DFT results

With HSE06 ΔSCF on r2SCAN+rVV10 geometries, we obtain for a surface As atom (bonded to 3 Ga, and to Si of the adsorbate; 0.3 Å below the adsorbate-free surface's top heavy atom) beside the adsorbed product of the step SiH3(NiPr2) → SiH3* + NiPr2* on pristine GaAs(110) (coverage 0.74 per nm²) (remark: its lab check passed, but had no case like this; its calibration, in a metal, may not carry over; the product may have lower forms) an As 3d5/2 binding energy (referenced to the vacuum level of the adsorbate-free surface, calibrated to one measured line) of 46.07 eV.

Calculations on an As atom (bonded to 3 N, and to Cu of the surface) of intact adsorbed As(NMe2)3 on bare Cu(111) (coverage 1.14 per nm²) with r2SCAN ΔSCF on r2SCAN+rVV10 geometries (remark: its lab check passed, but had no case like this; its calibration, in a metal, may not carry over) yield an As 3d5/2 BE (vs. EF, one-point calibration to experiment) of 43.21 eV.

Calculations on an As atom (bonded to 3 H, and to Hf of the surface) of intact adsorbed AsH3 on bare m-HfO2(-111) surface (coverage 0.76 per nm²) with HSE06 ΔSCF on r2SCAN+rVV10 geometries (remark: its lab check passed, but had no case like this; its calibration, in a metal, may not carry over) yield an As 3d5/2 binding energy (referenced to the vacuum level of the adsorbate-free surface, calibrated to one measured line) of 48.60 eV.